Simulation summary

Ru(CH₂CHCH₂)₂(a) → Ru(CH₂CHCH₂)(CH₂CCH₂)(a) + H(a) on the Ru(0001) facet; r²SCAN+rVV10//rev-vdW-DF2 (remark: this method puts whole depositions too far uphill); reaction energy with each species adsorbed separately: -0.44 eV